Within PET-OMAD-S (machine-learned potential), V2AuC [R3m] is found to have a ΔH_f of -0.45 eV atom⁻¹.

Ti4Ru [R-3m] was studied in DFT (r2SCAN), where its ΔH_f equals -0.36 eV atom⁻¹.

When Zn2TiO4 (spinel, Fd-3m) is measured, the formation enthalpy is -1652.1 kJ/mol (298.15 K). Zn2TiO4 [Imma] was studied in DFT (PBEsol) (remark: doubtful: two programs disagree under PBEsol), where its ΔH_f equals -2.18 eV atom⁻¹.

RbTlO [R3m] was studied in MS0, where its ΔH_f equals -0.93 eV atom⁻¹.

ZrTiWSi6 [P2] was studied in DFT (r2SCAN), where its ΔH_f equals -0.42 eV atom⁻¹.

Within hybrid DFT (HSE06), Na4LiI5 [Immm] is found to have a ΔH_f of -1.45 eV atom⁻¹.

Ca3MgTe4 [Pm-3m] was studied in optB88-vdW, where its ΔH_f equals -1.58 eV atom⁻¹.

Ca3PdAg2 [P4/mmm] was studied in BLYP, where its ΔH_f equals -0.63 eV atom⁻¹.

Within r²SCAN+SOC, Hg4ZnS2Se3 [Imm2] is found to have a ΔH_f of -0.39 eV atom⁻¹.

TiTa3Nb4 [P4/mmm] was studied in PET-OMat-S (machine-learned potential), where its ΔH_f equals 0.02 eV atom⁻¹.

Within optB88-vdW, Sb2SnSe5 [P1] (remark: doubtful: it includes the strain energy of another functional's geometry) is found to have a ΔH_f of -0.18 eV atom⁻¹.

RbBr2 [C2/m] was studied in PET-MAD-S 1.6 (machine-learned potential), where its ΔH_f equals -1.50 eV atom⁻¹.

Within WC, LiCuInAlTe4 [I-4] (remark: doubtful: it includes the strain energy of another functional's geometry) is found to have a ΔH_f of -0.42 eV atom⁻¹.

WMoPt2Al4 [Pmmm] was studied in r²SCAN+SOC, where its ΔH_f equals -0.39 eV atom⁻¹.

InGaS2 [P3m1] was studied in HSE06+D3(BJ), where its ΔH_f equals -0.74 eV atom⁻¹.

Within DFT (LDA), AuGaTeSe [I2_12_12_1] (remark: doubtful: it includes the strain energy of another functional's geometry) is found to have a ΔH_f of -0.17 eV atom⁻¹.